First-principles data

Q: What does ωB97X-D3(BJ) give for the reactant complex of the gas-phase reaction HfCpCl3 + Si(OH)(NH2)3 → Hf(OSi(NH2)3)Cl3 + CpH (singlet; second reactant: a molecular model of a silanol on nitride; surface modeled: silicon nitride)?
A: The hafnium–carbon distance for the bond that the reaction cleaves is 2.49 Å, the Mayer bond order (MBO) of the Hf–C bond cleaved during the reaction is 1.86, the hydrogen–oxygen distance for the bond that the reaction cleaves is 0.97 Å, the Mayer bond order (MBO) of the H–O bond cleaved during the reaction is 0.90, the r_Hf–O (bond formed during the reaction) is 2.35 Å and the Hf-O Mayer bond order (bond formed by the reaction) is 0.33.

Q: What does ωB97X-D3(BJ) give for the transition state of the gas-phase reaction HfCpCl3 + SiH3OH → Hf(OSiH3)Cl3 + CpH (singlet path; second reactant: a molecular model of a lone silanol, in its smallest model; surface modeled: silica)?
A: The Hf···C separation in the bond undergoing cleavage is 2.55 Å, the Mayer bond order of the breaking Hf–C bond is 0.78, the H···O separation in the bond undergoing cleavage is 1.29 Å, the Mayer bond order of the breaking H–O bond is 0.33, the r(Hf–O) for the bond being formed is 2.07 Å and the Mayer bond order between the bond-forming Hf and O atoms is 0.65.